DFT results

crystal  symmetry  method  result
orthorhombic Sn2Si2Ge3C  Cmm2  HSE12s  density of states within about 0.4 eV of the Fermi level 0.091 states/eV per atom; highest zone-centre vibration of the computed cell 575.2 cm⁻¹
monoclinic YNbSe4 (yttrium niobium selenide)  C2/c  GGA-PBEsol  density of states within about 0.4 eV of the Fermi level 0.178 states/eV per atom; shear modulus (Hill average) 27.17 GPa; Young's modulus (Hill average) 71.88 GPa; Poisson's ratio (Hill average) 0.323; longitudinal speed of sound in a polycrystal 4.241 km/s; transverse speed of sound in a polycrystal 2.169 km/s